DFT results

We ran PBEsol on the V_La⁰ defect (14-fold site) in La5Ag2In (I4/mcm) (32-atom host supercell, chemical potentials taken from the elemental phases) and found that its E_f is 1.38 eV.

When the V_B⁰ defect in Ba2CaPt7B2 (C2/m) (36-atom host supercell, chemical potentials taken from the elemental phases) is calculated with PET-MAD-S 1.6 (machine-learned potential), the E_f is 1.17 eV.

We ran vdW-DF2 on the V_Al⁰ defect (next to 6 Al, 3 Mo and 3 Nb) in Nb2MoAlC2 (P3m1) (48-atom host supercell, chemical potentials taken from the elemental phases) (remark: doubtful: it includes the strain energy of another functional's geometry) and found that its E_f is 1.66 eV.

We ran PBEsol on the V_O⁰ defect in Sr3AlO4H (I4/mcm) (36-atom host supercell, chemical potentials taken from the elemental phases) and found that its E_f is 6.14 eV.

When the S_Se⁰ defect in ordered PbS0.75Se0.25 (Pmmm) (32-atom host supercell, chemical potentials taken from the elemental phases) is calculated with HSE06 (remark: doubtful: it includes the strain energy of another functional's geometry), the E_f is 0.01 eV.

When the Au_i⁰ defect in CaPd3Au (Imma) (30-atom host supercell, chemical potentials taken from the elemental phases) is calculated with r2SCAN (remark: doubtful: the cell, or its vacuum, may be too small for this result), the E_f is 0.59 eV.

We ran HSE06 on the V_S⁰ defect (site 1 of 4) in NbMoS2Se2 (Pm) (24-atom host supercell, chemical potentials taken from the elemental phases) (remark: doubtful: it includes the strain energy of another functional's geometry) and found that its E_f is 3.55 eV.

When the Al_i⁰ defect in La2CuAl3 (P6_3/mmc) (36-atom host supercell, chemical potentials taken from the elemental phases) is calculated with r²SCAN+SOC (remark: doubtful: it includes the strain energy of another functional's geometry), the E_f is 1.60 eV.

When the Al_C⁰ defect in AlNbCN (P3m1) (36-atom host supercell, chemical potentials taken from the elemental phases) is calculated with r2SCAN, the E_f is 4.19 eV.

We ran r2SCAN on the V_Ga⁰ defect in ordered CuGa0.5Al0.5O2 (Pmma) (32-atom host supercell, chemical potentials taken from the elemental phases) and found that its E_f is 6.97 eV.

When the V_Al⁰ defect (site 3 of 3) in a sheet of GaAl3N3Sb (32-atom host supercell, chemical potentials taken from the elemental phases) is calculated with PBEsol, the E_f is 7.41 eV.

We ran SG4 on the V_Sn⁰ defect in HfSnS2 (R-3m) (36-atom host supercell, chemical potentials taken from the elemental phases) (remark: doubtful: it includes the strain energy of another functional's geometry) and found that its E_f is 0.33 eV.

We ran optB88-vdW on a neutral Ag vacancy in Sc2PdAg (Fm-3m) (32-atom cell, from the pure elements) (remark: doubtful: it includes the strain energy of another functional's geometry) and found that its E_f is 1.07 eV.

We ran HSE06 on the N_C⁰ defect in CoAg3C6N6 (P-31m) (32-atom host supercell, chemical potentials taken from the elemental phases) (remark: doubtful: it includes the strain energy of another functional's geometry) and found that its E_f is 0.46 eV.

When the Sr_i⁰ defect in Sr2GeO4 (I4/mmm) (35-atom host supercell, chemical potentials taken from the elemental phases) is calculated with optB86b-vdW (remark: doubtful: it includes the strain energy of another functional's geometry), the E_f is 5.48 eV.

We ran TPSS on the V_S⁰ defect (4-fold site) in a sheet of Sn2S3 (30-atom cell, S-rich growth conditions) (remark: doubtful: it includes the strain energy of another functional's geometry) and found that its E_f is 1.74 eV.